DFT results

With GGA-PBEsol, we obtain for Al4Cu2Co (Cm) a lowest Γ-point phonon frequency excluding acoustic modes (imaginary reported as negative) of 87.13 cm⁻¹.